Simulation summary

ScLiK2Cl6 (space group No. 87) was studied in r²SCAN, where its cell volume per atom equals 25 Å³ per atom.

Pd3AgCa3Sr (space group No. 25) was studied in SOGGA (remark: doubtful: it includes the strain energy of another functional's geometry), where its energy of mixing ΔE_mix (reference states: SrCa3Pd4 and SrCa3Ag4, both in space group P4/mmm) equals -10.75 meV per atom.

A neutral niobium interstitial (Nb_i) in W3NbS7Te (space group No. 156) (36-atom cell) was studied in r2SCAN+D3(BJ), where its max. displacement of host atoms equals 1.475 Å.

Substitutional aluminum on the tantalum site (AlTa) in M-type lutetium tantalate (space group No. 15) (1 in 4) was studied in HSE12s, where its calculated occupied-unoccupied gap equals 2.897 eV, its net spin magnetization integrated over the cell equals 2 Bohr magnetons and its maximum local spin moment equals 0.805 Bohr magnetons.

Within MACE-MPA-0 (machine-learned potential), substitutional barium on the strontium site (BaSr) (site 1 of 2) in α-strontium metasilicate (1 in 6) is found to have a substitution energy of 0.3 eV.

Within r²SCAN, the (100) surface of Pb2CdS3 (space group Immm) (8.0 Å film) is found to have a mean NN distance of 2.584 Å, a film thickness t from the outermost nuclear positions of 6.824 Å and a closest atom–atom distance of 2.444 Å.

Substitutional palladium on the copper site (PdCu) (13-fold site) in Cu7Ni2 (space group No. 189) (14.3% Pd) was studied in r2SCAN+rVV10, where its density of states within about 0.4 eV of the Fermi energy equals 0.705 states/eV per atom.

The (010) surface of CsH2N (space group P21/m) (10.4 Å film) was studied in PBEsol+D3(BJ), where its conduction band minimum below the vacuum level equals 1.2 eV.

Within HSE06, Se substituting for Zn in spinel ZnGa2O4 (space group Fd-3m) (25% Se) is found to have a calculated largest gap near EF of 2.093 eV and a calculated occupied-unoccupied gap of 2.093 eV.

Within r²SCAN, a neutral chlorine interstitial (Cl_i) in Na2H4AlO4Cl (space group No. 129) (48-atom cell) is found to have a net spin magnetization integrated over the cell of 1 Bohr magnetons and a maximum local spin moment of 0.359 Bohr magnetons.

Within rVV10, W3NbS6Se2 (space group No. 156) is found to have a density of states within about 0.4 eV of the Fermi energy of 0.219 states/eV per atom.

SnInRu2 (space group No. 123) was studied in r²SCAN, where its unit cell dimension a equals 3.195 Å and its cell length c equals 6.413 Å.

The (101) surface of Y5Ru4Ga (space group P4/mmm) (13.3 Å film) was studied in HSE06 (remark: doubtful), where its density of states within about 0.2 eV of the Fermi energy equals 0.432 states/eV per atom.

Within HSE06, Sn9Cu10Cd2Au3La6 (space group No. 5) (close pair) is found to have a density of states within about 0.4 eV of the Fermi energy of 0.348 states/eV per atom.

Tl substituting for Cd in CdP2 (space group Pna21) (1 in 8) was studied in PBEsol, where its substitution energy equals 1.3 eV.

Within PBEsol, neutral indium on the aluminum site (In_Al) in ordered V2In0.5Al0.5C (space group No. 187) (32-atom cell, from the pure elements) is found to have an E_form of 0.6 eV.